Calculated properties

crystal  case  theory  average bond distance between Mo and the amine N of the ligand [Å]  average molybdenum–oxo bond length [Å]  mean bond length ⟨Mo–OH⟩ [Å]  number of solute–outer water hydrogen bonds with the solute as donor  hydrogen-bond number NHB (donor: outer waters, acceptor: solute)
aqueous species MoO3(C2H4NO2)(OH)²⁻  trigonal bipyramidal, singlet, ligand bound by 1 amine N; ligand, in any protonation state: glycinate  B3LYP-D4/C-PCM with 12 explicit outer waters  2.573  1.750  1.928  0.00  10